Computed values

Calculations on TaVS5 (Pm) (at 5 GPa) with DFT (LDA) yield a cell parameter a of 4.500 Å, a b-axis length of 3.738 Å, a unit-cell parameter c of 7.274 Å, a ρ of 5.329 g/cm3, a mean nearest-neighbour (NN) spacing of 2.270 Å and a shortest center-to-vertex distance in the S coordination polyhedron of 2.212 Å.
With DFT-PBEsol, we obtain for Cd2Sn2MgS5 (Imm2) a cell parameter a of 3.873 Å, a b-axis length of 5.533 Å, a unit-cell parameter c of 19.50 Å, a ρ of 5.141 g/cm3, a mean nearest-neighbour (NN) spacing of 2.704 Å and a shortest center-to-vertex distance in the S coordination polyhedron of 2.582 Å.
When unstrained ZnO (P63mc) is measured, a = 3.25, c = 5.21 Å. When unstrained ZnO (zincite, P63mc) is measured, the density is 5.606 g/cm³. Calculations on wurtzite ZnO (P6_3mc) (+0.8% uniaxial strain along [1-100]) with DFT-PBE yield a cell parameter a of 3.296 Å, a unit-cell parameter c of 5.283 Å, a ρ of 5.468 g/cm3, a mean nearest-neighbour (NN) spacing of 2.000 Å, a shortest center-to-vertex distance in the Zn coordination polyhedron of 2.000 Å and a largest Zn–ligand distance in the first coordination shell of 2.008 Å.
Calculations on SnHfS3Se (Cm) (+2% biaxial strain in the (001) plane) with PBE+D3(BJ) yield a cell parameter a of 13.48 Å, a b-axis length of 3.738 Å, a unit-cell parameter c of 6.410 Å, a ρ of 5.505 g/cm3, a mean nearest-neighbour (NN) spacing of 2.578 Å and a shortest center-to-vertex distance in the S coordination polyhedron of 2.539 Å.